First-principles data

Formula; Space group; System; Functional; Remark; Fluorine adsorption energy ΔE_ads per adatom (referenced to ½ F2, negative if favorable, without zero-point correction) [eV]
titanium disilicide; Fddd; substrate-free layer, 2.98 nm thick, parallel to the (001) plane, a < b < c setting, 14 atomic planes, ordered F adatoms on the top face, coverage 5.1 nm⁻²; RPBE on rescaled r2SCAN geometries; not checked against measurements; -4.26
tungsten carbide; P-6m2; substrate-free layer, 0.71 nm thick, parallel to the (0001) plane, 5 atomic planes, W termination on each side, ordered F adsorption on the top surface at 6.8 atoms nm⁻²; RPBE on rescaled r2SCAN geometries; not checked against measurements; -3.37